First-principles data

With r²SCAN+rVV10, we obtain for a top La atom (originally bonded to 8 Cl) carrying 3 dmae (the surface has 3 Cl fewer; dmae = 2-dimethylaminoethoxide) on LaCl3(10-10) surface (lateral cell area of 1.96 nm²) a net Bader charge on the La atom of 2.17 e, a total Bader charge of the ligands of -2.04 e, an outward relaxation of the La atom of -0.08 Å, a shortest bond distance from the La atom to the surface of 2.91 Å and a no. of La-surface bonds left of 5.